Computed values

DD-PBE0 predicts that SnPt2S4Se2 in P3m1 (+3% uniaxial strain along [1-100], other dimensions held) has a calculated bandgap of 0.71 eV.
HSE06 hybrid DFT gives diamond (C) (under +3.38% shear between [001] and [110]) a calculated bandgap of 5.22 eV. Measurements on unstrained C (diamond, Fd-3m) find a band gap of 5.5 eV (bulk).
DFT (PBEsol) predicts that CoSi in Immm (cell parameters taken from RuSi) has a calculated bandgap of 0.00 eV.
HSE06 hybrid DFT gives Pd2ScYMg in I-4m2 a calculated bandgap of 0.00 eV.
HSE06 hybrid DFT predicts that NiPt3Hf4Ge4 in R3m has a calculated bandgap of 1.08 eV.
DFT (PBEsol) gives CsNbOBrCl3 in P1 a calculated bandgap of 2.24 eV.
DFT (PBEsol) gives V2NbHfC4 in P2/m a calculated bandgap of 0.00 eV.
PBEsol+SOC predicts that Ca2Rh3Li in R-3m has a calculated bandgap of 0.00 eV.
r2SCAN+D3(BJ) predicts that WMo2S5Te in P3m1 (+1% biaxial strain in the (0001) plane) has a calculated bandgap of 0.00 eV.
HISS predicts that La4CSeS2 in P2/m (cell parameters taken from Y4CSeS2) has a calculated bandgap of 0.00 eV.
r2SCAN+D4 predicts that GaIn3As3Sb in Pmm2 has a calculated bandgap of 0.00 eV.
HISS predicts that MgZrSi in P-6m2 (cell parameters taken from ZrZnSi) has a calculated bandgap of 0.00 eV.
AK13 gives K2SeI4 in I4/mmm a calculated bandgap of 2.06 eV.
r2SCAN meta-GGA gives GaRuZn in Pmmm a calculated bandgap of 0.00 eV.
B3PW91 predicts that wurtzite InSb in P63mc (remark: doubtful: the run may have ended in a false, metastable or unconverged electronic or spin state) has a calculated bandgap of 0.00 eV. Experiment gives InSb (zincblende, F-43m) a band gap of 0.17 eV (300 K).
HSE06 hybrid DFT predicts that B2NP in R3m (+1.5% biaxial strain in the (0001) plane, other dimensions held) has a calculated bandgap of 1.24 eV.